First-principles data

a-SiO2 with an OH site density of 4.1 sites/nm², reaction O-H* + RuO4 → O-RuO3(OH)* at a full inhibitor layer of trimethoxy(phenyl)silane (bound by SiPh(OMe)3 + H* → SiC8H11O2* + CH4O; 2.1 per nm²), 1.45 nm² supercell
functional: rev-vdW-DF2//r2SCAN+rVV10
remark: not checked against measurements; one patch of a glass that a learned potential made; the slab has a lower form
ΔE_TS (vs. separated reactants): 0.99 eV
activation barrier relative to the adsorbed state: 1.40 eV
ΔE_TS, inhibited minus uninhibited surface, each at its best site: 0.28 eV
E(adsorbed products) − E(separated reactants): 0.84 eV

a-Si3N4 with 4.3 NH2/nm² and 4.3 NH/nm², reaction [C6H5S]* + HfCl4 → Cl* + [C6H5S]HfCl3 at a full inhibitor layer of benzenethiol (bound by PhSH + NH2* → C6H5S* + NH3; 3.4 per nm²), less one molecule per cell,, 1.16 nm² supercell
functional: optB88-vdW//r2SCAN+rVV10
remark: not checked against measurements; an unconfirmed saddle; its edge-sharing tetrahedra may be unusually reactive; one patch of a glass that a learned potential made; the slab has a lower form
ΔE_TS (vs. separated reactants): 0.40 eV
activation barrier relative to the adsorbed state: 1.78 eV